{"formula": "α-cristobalite SiO2(101) surface with 4.9 single silanol groups per nm²", "case": "O atom (in C2H6O2Sb; bonded to H and Sb; accepting an H bond from O, donating an H bond to O) of the adsorbed product of the step O-Sb(OEt)2* + H2O → O-Sb(OH)(OEt)* + EtOH (earlier: Sb(OEt)3 binds at O-H and loses OEt as EtOH), coverage 0.61 per nm²", "xc": "r2SCAN ΔSCF on r2SCAN+rVV10 geometries", "remark": "its lab check passed, but had no case like this; the product may have lower forms", "initial-state O 1s chemical shift referenced to the substrate signal [eV]": 0.15}
{"formula": "hafnium", "sg": "P63/mmc, no. 194", "case": "cleavage fracture on (0001) planes", "xc": "DFT-r2SCAN", "remark": "this method missed its lab check; r2SCAN probably overstates the clean faces' magnetism; leaves out plastic flow and lattice trapping", "critical mode-I stress intensity factor from the Griffith criterion [MPa m^0.5]": 0.83}
{"formula": "monoclinic gallium oxide", "case": "calcium at the gallium position complexed with chlorine at the oxygen position, charge +1, spin 1/2, on the O site with 3 Ga at a mean 1.91 Å and the Ga site with 6 O at a mean 2.00 Å, about C1 symmetry, nucleus: Cl with 2 Ga at 2.24 to 2.41 Å and 1 Ca at 2.55 Å, part of the defect, 3.39 Å from the atom with the most spin", "xc": "r2SCAN on HSE06 geometries", "³⁵Cl quadrupole coupling constant [MHz]": -19.9, "spin density integrated over the atom's Voronoi cell [electrons]": 0.000}
{"formula": "platinum cobaltate delafossite", "case": "(10-10) top surface, current along [-12-10], single crystal with fully diffuse surfaces", "xc": "r2SCAN + a Boltzmann size-effect model", "remark": "not checked against measurements; its bulk resistivity comes from a calculation that missed its lab check", "ρ_film (5 nm, 295 K) [uOhm cm]": 8.88, "ρ_film (10 nm, 295 K) [uOhm cm]": 6.07, "ρ_film (20 nm, 295 K) [uOhm cm]": 4.48}
{"formula": "gaseous BCl(OMe)", "case": "name: chloro(methoxo)boron", "xc": "G0W0@ωB97X-D3(BJ)//ωB97X-D3(BJ)", "remark": "not checked against measurements", "binding energy of the occupied level numbered 7 from the HOMO, degenerate sets counted once [eV]": 13.7, "binding energy of the occupied level numbered 8 from the HOMO, degenerate sets counted once [eV]": 14.9, "binding energy of the occupied level numbered 9 from the HOMO, degenerate sets counted once [eV]": 15.4, "binding energy of the occupied level numbered 10 from the HOMO, degenerate sets counted once [eV]": 16.6, "binding energy of the occupied level numbered 11 from the HOMO, degenerate sets counted once [eV]": 16.7, "binding energy of the occupied level numbered 12 from the HOMO, degenerate sets counted once [eV]": 18.4}
{"formula": "hafnium diboride", "sg": "P6/mmm, no. 191", "case": "rhodium diffusion via vacancies, on Hf's site, paired with a vacancy of Hf", "xc": "PBEsol on r2SCAN geometries", "remark": "the same calculation in r2SCAN missed its lab check; may not be converged with the cell's size", "activation energy of diffusion at a fixed vacancy concentration [eV]": 4.69}
{"formula": "α-alumina", "sg": "R-3c, no. 167", "case": "germanium at the aluminum position complexed with zinc at the aluminum position, charge -1, spin 1/2, about C3 symmetry, nucleus: O with 4 Al at 1.83 to 2.00 Å, 4.24 Å from the atom with the most spin, mean of 3 alike", "xc": "DFT-HSE06", "remark": "this charge is never the stable one", "spin-up minus spin-down p occupation in the atom's PAW sphere [electrons]": 0.003}
{"formula": "4H-SiC", "sg": "P63mc", "case": "Ga on Si's site next to interstitial O, 4H polytype, charge 0, spin 1/2, on the quasi-cubic site of Si, about Cs symmetry, nucleus: Si with 4 C at 1.86 to 1.89 Å, 4.46 Å from the atom with the most spin, mean of 2 alike", "xc": "DFT-HSE06", "remark": "the isotropic part lacks core polarization", "isotropic HFCC of ²⁹Si [MHz]": -11.9, "axial component b of the ²⁹Si hyperfine tensor (A∥ = a + 2b) [MHz]": -1.46}
{"formula": "the reaction Ru(cymene)(chd)* → Ru(chd)* + cymene* on Ru(10-15) precovered with 5.9 NH per nm²", "case": "1.69 nm² cell, chd: 1,3-cyclohexadiene, cymene: p-cymene", "xc": "rev-vdW-DF2", "remark": "this method missed its lab check on clean surfaces' barriers; the barrier may be far too high, as the path may not begin at the reactant's lowest pose; the layer rearranges into a higher form than its reference, and a lower one may exist; the search may have missed a lower arrangement of the layer; the clean surface was searched harder than the layer", "transition-state energy relative to that on the clean surface, both referenced to the gas phase [eV]": 3.81}
{"formula": "the aqueous cleavage of the Si-N bond of Si(NH2)2F-NHSiH3 (a cluster model of silicon nitride) by OH⁻", "case": "6 further explicit waters, etchant at 1 mol/L, associative path", "xc": "PBE0-D3(BJ)/SMD//B3LYP-D4", "remark": "this method missed its lab check; ωB97M-V's Si-N barriers are far below those from measured etch rates", "overall free-energy barrier ΔG‡ (25 °C, largest climb from the reactants or any earlier minimum) [kJ mol⁻¹]": 47.3, "decadic logarithm of the Eyring–Polanyi rate per bond in s⁻¹ at 25 °C with etchant at 1 mol dm⁻³": 4.5}
{"formula": "NH2-, OH- and NH-terminated amorphous Si2N2O (1.7, 3.4 and 3.4 per nm², respectively)", "case": "intact adsorbed InMe3, coverage 0.85 per nm²", "xc": "r2SCAN on r2SCAN+rVV10 geometries", "remark": "one small patch, and a learned potential made the glass; the surface is metastable, as it has a lower form", "vacuum-level shift upon adsorption (vs. the adsorbate-free surface) [eV]": 0.28}
{"formula": "adsorbate-free AlN(10-10)", "case": "reaction CBr4(g) → CBr3* + Br* (dissociative adsorption; CBr3 goes to the Al atom and Br to the N atom) at two bonded surface atoms (bare Al and bare N), 1.23 nm² cell", "xc": "HSE06-D3(BJ)//r2SCAN+rVV10", "remark": "not checked against measurements", "energy of adsorption of the unreacted species (exothermic taken as negative) [eV]": -1.42}
{"formula": "planar-constrained hexagonal h-Al0.75Sc0.25N with 8.33% of the cations replaced by Zn and 8.33% by Hf", "case": "stress-free, one quasi-random Al28Sc12Hf4Zn4N48 cell", "xc": "r2SCAN+rVV10", "effective coordination number around Zn": 4.5, "average bond length lav of Zn [angstrom]": 2.109, "effective coordination number around N": 4.4, "average bond length lav of N [angstrom]": 2.019}
{"formula": "N(CH3)2 adsorbed on the Si-terminated TaSi2(10-12) surface precovered with 11.8 Si atoms/nm²", "case": "1.53 nm² cell", "xc": "rev-vdW-DF2", "Bader charge on the adsorbate (net) [e]": -0.71, "change in surface work function after adsorption [eV]": -0.45, "top harmonic vibrational frequency of the adsorbed species [cm-1]": 3003}
{"formula": "ordered Hf0.5Zr0.5O2", "sg": "P-1, no. 2", "case": "cobalt in an interstitial position, an ordered alloy", "xc": "r2SCAN with HSE06 band edges", "remark": "a lower state may be missing", "zero-phonon line (ZPL) for hole capture at q = +1 [eV]": 3.02, "relaxation energy for hole capture in charge state +1 [eV]": 1.12, "average phonon energy for hole capture in charge state +1 [meV]": 61, "S (Huang–Rhys, lower bound) for h⁺ capture at q = +1": 18.4, "classical NMP hole-capture barrier (initial charge state +1) [eV]": 0.80, "300 K emission peak width (FWHM) for capture of a VBM hole by the +1 charge state [eV]": 0.68}
{"formula": "a-Ir72Ta18N10", "case": "melt-quenched", "xc": "DFT-PBEsol", "remark": "a learned potential made the glass", "mass per unit volume [g/cm3]": 19.6}